Task: estimate the r2SCAN result for an O atom (bonded to 1 In, 1 Ga and 2 Zn; to 1 In, 1 Ga and 1 Zn without the defect; 3.80 Å from the defect) at interstitial H (charge +1; as a hydroxyl; nearest metals In at 2.6 Å, Zn at 2.6 Å, In at 2.6 Å, Ga at 2.7 Å and Zn at 2.9 Å) in a-InGaZnO4 (cooling rate 3 K/ps) (remark: such values missed their lab check; a learned potential made the glass; includes a lasting rearrangement of the glass; the sign means little, as η is near 1).
Answer: C_Q(¹⁷O) 2.34 MHz and η_Q 0.93